Relaxed structures from a DFT study of the aqueous equilibrium [Y(C6H5O2)(H2O)6]²⁺ ⇌ [Y(C6H4O2)(H2O)6]⁺ + H⁺; ligand, in any protonation state: catecholate

They can include metastable forms and fragments. Learned potentials proposed many of the starting structures.

A dissolved species (6 C, 19 H, 9 O and 1 Y atoms, charge +2, singlet), relaxed in B3LYP-D4 in a continuum of water:
35
pbc="F F F"
Y 0.344 -0.396 -1.415
O -0.762 0.092 0.375
C -0.967 0.449 1.632
C -2.174 1.054 2.041
C -2.398 1.43 3.369
C -1.414 1.212 4.338
C -0.205 0.614 3.962
C 0.014 0.24 2.638
O 1.204 -0.35 2.243
H -2.94 1.221 1.278
H -3.348 1.896 3.645
H -1.578 1.502 5.378
H 0.584 0.432 4.699
O 0.325 -0.167 -3.871
O 0.353 1.983 -1.888
O 2.464 -1.142 -2.369
O -1.971 -0.096 -2.143
O 2.185 0.594 -0.161
O -0.27 -2.563 -2.301
O 1.014 -2.137 0.14
H 1.791 -0.481 3.005
H 1.201 -0.103 -4.282
H -0.206 0.533 -4.283
H -0.224 2.285 -2.607
H 0.158 2.566 -1.136
H 3.22 -1.127 -1.76
H 2.492 -2.009 -2.804
H -2.477 0.477 -1.545
H -2.216 0.173 -3.042
H 2.312 1.552 -0.242
H 1.99 0.424 0.787
H -0.527 -3.239 -1.653
H -0.943 -2.596 -2.999
H 1.135 -1.703 1.013
H 1.836 -2.619 -0.042

A dissolved species (6 C, 21 H, 10 O and 1 Y atoms, charge +2, singlet), relaxed in B3LYP-D4 in a continuum of water:
38
pbc="F F F"
Y 0.304 -0.198 -1.359
O -0.095 2.231 1.542
C -0.242 1.171 2.42
C -0.859 1.325 3.659
C -1.017 0.223 4.51
C -0.555 -1.031 4.101
C 0.066 -1.182 2.855
C 0.247 -0.089 1.981
O 0.846 -0.217 0.806
H -1.217 2.316 3.952
H -1.5 0.351 5.482
H -0.673 -1.9 4.753
H 0.442 -2.158 2.535
O -0.456 1.411 -3.157
O -1.334 -1.716 -0.191
O 0.904 -2.563 -1.549
O 2.782 -0.54 -0.934
O 1.287 2.006 -0.898
O -1.569 1.197 -0.615
O 1.609 -0.353 -3.427
O -1.398 -1.122 -2.857
H -0.359 3.065 1.963
H -1.072 2.054 -2.771
H 0.224 1.937 -3.607
H -1.376 -1.61 0.774
H -2.255 -1.711 -0.494
H 0.361 -3.08 -0.932
H 1.827 -2.753 -1.317
H 2.674 -0.426 0.03
H 3.356 0.188 -1.217
H 0.98 2.748 -1.441
H 0.993 2.209 0.016
H -2.327 0.698 -0.273
H -1.245 1.732 0.14
H 2.306 -1.027 -3.452
H 1.114 -0.461 -4.255
H -1.357 -2.068 -3.065
H -1.415 -0.658 -3.709

A dissolved species (6 C, 17 H, 8 O and 1 Y atoms, charge +2, singlet), relaxed in B3LYP-D4 in a continuum of water:
32
pbc="F F F"
Y 1.327 -0.086 -0.283
O -0.438 -0.104 1.432
C -1.741 -0.053 0.97
C -2.859 -0.099 1.791
C -4.135 -0.039 1.208
C -4.256 0.067 -0.181
C -3.119 0.113 -0.999
C -1.831 0.053 -0.438
O -0.705 0.091 -1.146
H -2.732 -0.182 2.874
H -5.023 -0.075 1.843
H -5.248 0.115 -0.639
H -3.212 0.196 -2.085
O 1.79 -1.456 -2.225
O 3.719 0.157 -0.62
O 1.369 2.112 0.698
O 1.651 1.426 -2.173
O 2.442 -0.412 1.852
O 0.953 -2.393 0.315
H 1.077 -2.043 -2.526
H 2.112 -1.13 2.416
H 1.381 2.871 0.093
H 0.827 1.816 -2.507
H 1.011 -3.117 -0.328
H 4.273 0.444 0.122
H 2.042 -0.935 -3.005
H 4.087 0.581 -1.411
H 2.511 0.364 2.431
H 0.669 2.299 1.344
H 2.269 2.168 -2.072
H 0.165 -2.574 0.852
H -0.376 -0.177 2.397

A dissolved species (6 C, 15 H, 7 O and 1 Y atoms, charge +2, singlet), relaxed in B3LYP-D4 in a continuum of water:
29
pbc="F F F"
Y -0.455 0.644 -1.249
O 0.401 -1.293 -0.065
C 0.57 -1.142 1.302
C 1.159 -2.095 2.121
C 1.273 -1.831 3.495
C 0.793 -0.623 4.011
C 0.202 0.331 3.172
C 0.08 0.091 1.793
O -0.462 0.947 0.927
H 1.524 -3.031 1.689
H 1.734 -2.572 4.152
H 0.88 -0.415 5.081
H -0.17 1.277 3.573
O -2.446 -0.618 -1.501
O -2.038 2.393 -1
O 1.81 1.34 -1.035
O -0.197 2.04 -3.174
O 0.219 -0.888 -2.952
H -3.186 -0.458 -0.893
H -2.654 2.62 -1.715
H -0.2 -0.827 -3.826
H 2.405 1.345 -1.802
H 0.553 1.889 -3.773
H 0.315 -1.836 -2.768
H 2.332 0.994 -0.293
H -0.274 3.004 -3.083
H -2.386 -1.582 -1.601
H 0.771 -2.123 -0.406
H -2.555 2.419 -0.178

A dissolved species with 12 outer waters (6 C, 41 H, 20 O and 1 Y atoms, charge +2, singlet), relaxed in B3LYP-D4 in a continuum of water:
68
pbc="F F F"
Y 1.028 -0.387 -0.727
O -0.133 -0.579 1.395
C -1.493 -0.676 1.37
C -2.272 -0.969 2.488
C -3.67 -1.047 2.353
C -4.261 -0.829 1.107
C -3.469 -0.534 -0.012
C -2.074 -0.459 0.099
O -1.261 -0.167 -0.929
H -1.79 -1.131 3.454
H -4.283 -1.277 3.227
H -5.347 -0.885 0.998
H -3.929 -0.358 -0.988
O 1.49 -1.44 -2.807
O 3.291 0.358 -1.396
O 1.459 1.603 0.594
O 0.825 1.522 -2.309
O 2.628 -1.425 0.71
O 0.368 -2.699 -0.641
H 0.83 -2.067 -3.185
H 2.302 -2.166 1.276
H 1.949 2.269 0.056
H -0.089 1.884 -2.325
H -0.058 -3.041 -1.458
H 3.971 -0.298 -1.179
H 1.863 -0.889 -3.527
H 3.359 0.5 -2.364
H 3.007 -0.774 1.344
H 0.595 2.057 0.797
H 1.378 2.278 -1.997
H -0.128 -3.081 0.117
H 0.279 -0.686 2.314
O 0.584 5.248 0.109
H 0.026 4.526 0.487
H 0.965 5.704 0.874
O 3.102 0.613 2.521
H 3.862 1.159 2.77
H 2.546 1.155 1.91
O 2.28 3.535 -1.143
H 1.754 4.274 -0.741
H 3.152 3.892 -1.367
O -2.249 -1.062 -3.285
H -3.196 -1.212 -3.147
H -1.916 -0.703 -2.419
O -0.861 -3.845 1.55
H -1.254 -4.728 1.468
H -1.558 -3.282 1.93
O 1.093 -0.897 3.669
H 1.387 -1.813 3.465
H 1.876 -0.339 3.468
O -0.834 2.998 0.812
H -1.499 2.785 1.511
H -1.279 2.823 -0.048
O -1.732 2.3 -1.721
H -2.545 2.459 -2.222
H -1.723 1.333 -1.48
O 2.677 0.638 -4.13
H 2.938 1 -4.99
H 1.922 1.175 -3.81
O 1.685 -3.319 2.472
H 2.192 -4.105 2.724
H 0.791 -3.637 2.206
O -0.568 -3.15 -3.197
H -1.303 -2.494 -3.332
H -0.725 -3.89 -3.801
O -2.715 2.319 2.697
H -2.495 2.589 3.603
H -2.745 1.346 2.732

A dissolved species with 12 outer waters (6 C, 43 H, 21 O and 1 Y atoms, charge +2, singlet), relaxed in B3LYP-D4 in a continuum of water:
71
pbc="F F F"
Y 0.255 -0.009 -0.864
O -1.026 0.344 0.929
C -1.063 1.16 1.984
C -1.93 2.266 2.04
C -1.944 3.124 3.148
C -1.095 2.882 4.232
C -0.228 1.781 4.202
C -0.209 0.933 3.095
O 0.657 -0.128 2.996
H -2.585 2.447 1.184
H -2.624 3.98 3.16
H -1.101 3.544 5.101
H 0.446 1.58 5.038
O 0.452 0.369 -3.296
O 0.315 2.34 -1.219
O 2.506 -0.68 -1.55
O -2.01 0.338 -1.777
O 1.907 1.058 0.747
O -0.335 -2.13 -1.858
O 0.869 -1.759 0.726
H 1.395 -0.094 3.67
H 1.351 0.715 -3.514
H -0.163 1.059 -3.605
H -0.308 2.699 -1.888
H 0.395 2.976 -0.475
H 3.039 -1.035 -0.797
H 2.439 -1.446 -2.178
H -2.784 0.318 -1.156
H -2.236 -0.306 -2.489
H 1.682 2 0.919
H 1.655 0.604 1.577
H -0.81 -2.745 -1.239
H -0.966 -2.013 -2.609
H 0.678 -1.36 1.601
H 1.832 -1.956 0.744
O 4.314 0.336 2.103
H 5.167 0.795 2.041
H 3.693 0.839 1.536
O -2.398 -1.682 -3.575
H -3.02 -2.377 -3.234
H -2.448 -1.697 -4.541
O 2.033 -2.901 -3.03
H 1.96 -2.791 -3.991
H 1.116 -2.793 -2.687
O 2.869 -0.01 4.456
H 3.128 -0.848 4.869
H 3.482 0.103 3.692
O -1.953 -3.629 -0.294
H -1.681 -4.429 0.179
H -2.234 -2.973 0.398
O -4.215 0.133 -0.184
H -4.345 0.938 0.34
H -3.853 -0.525 0.453
O 0.911 3.651 1.092
H 0.165 3.706 1.714
H 1.382 4.495 1.162
O -3.89 -3.51 -2.257
H -3.235 -3.672 -1.536
H -4.032 -4.373 -2.674
O 3.637 -1.876 0.632
H 4.278 -2.597 0.544
H 4.047 -1.198 1.219
O -1.482 2.567 -3.248
H -2.15 3.192 -3.564
H -1.96 1.866 -2.748
O 3.061 1.239 -3.435
H 3.631 0.895 -4.14
H 3.138 0.59 -2.701
O -2.721 -1.63 1.326
H -2.833 -1.766 2.278
H -2.015 -0.922 1.225

A dissolved species with 12 outer waters (6 C, 45 H, 22 O and 1 Y atoms, charge +2, singlet), relaxed in B3LYP-D4 in a continuum of water:
74
pbc="F F F"
Y 0.152 0.411 0.424
O -0.252 -1.444 -0.863
C -0.887 -1.554 -2.04
C -2.213 -2.015 -2.134
C -2.87 -2.11 -3.365
C -2.209 -1.749 -4.543
C -0.885 -1.298 -4.477
C -0.234 -1.205 -3.248
O 1.06 -0.737 -3.153
H -2.731 -2.284 -1.213
H -3.902 -2.466 -3.4
H -2.712 -1.819 -5.51
H -0.346 -1.009 -5.384
O -1.392 -3.222 0.923
O -0.892 2.6 0.933
O 2.211 0.189 -0.798
O 1.729 1.781 1.618
O 1.532 -1.297 1.496
O -0.618 0.123 2.621
O -2.3 0.373 0.211
O -0.147 1.612 -1.704
H 1.425 -0.561 -4.035
H -0.831 -3.251 1.726
H -0.938 -2.591 0.311
H -0.686 2.882 1.837
H -0.593 3.338 0.346
H 1.986 -0.213 -1.661
H 2.791 0.97 -0.997
H 2.061 2.618 1.214
H 2.485 1.34 2.059
H 1.886 -1.899 0.803
H 1.094 -1.902 2.145
H -1.548 0.071 2.958
H -0.011 0.085 3.402
H -2.809 -0.412 0.547
H -2.611 1.132 0.729
H 0.404 1.199 -2.39
H -1.081 1.553 -2.046
O 0.139 4.256 -0.946
H 0.093 3.442 -1.491
H -0.314 4.978 -1.443
O 3.32 0.042 3.026
H 4.25 -0.223 3.071
H 2.863 -0.603 2.433
O -3.188 -0.102 3.46
H -3.458 -0.767 2.784
H -3.263 -0.555 4.313
O 2.503 4.049 0.308
H 2.847 4.858 0.715
H 1.665 4.295 -0.162
O -3.554 -1.742 1.315
H -4.336 -2.143 0.909
H -2.801 -2.394 1.204
O 1.952 -4.947 1.452
H 1.963 -4.333 0.681
H 2.884 -5.075 1.685
O 1.846 -3.076 -0.598
H 1.06 -2.505 -0.825
H 2.502 -2.922 -1.293
O -2.742 1.325 -2.349
H -2.788 0.876 -1.475
H -2.848 0.61 -2.998
O 1.124 0.109 4.721
H 2 0.06 4.276
H 1.075 -0.689 5.269
O 3.784 2.314 -1.367
H 4.703 2.174 -1.092
H 3.438 3.019 -0.769
O 0.468 -3.284 2.997
H 0.445 -3.421 3.955
H 1.053 -3.986 2.613
O -1.089 6.349 -2.221
H -0.692 6.573 -3.079
H -2.026 6.195 -2.421
